First-principles data

at 0 K, r²SCAN gives Li2MgHgP2 (I-42d) a largest clamped Pockels coefficient r of 10.07 pm/V, a clamped n³r in the best direction of 284.9 pm/V and a largest clamped n³r over the permittivity along the field of 14.95 pm/V.

r²SCAN+rVV10 gives the (210) surface of ThTc3C (Pm-3m) a work function of 3.78 eV.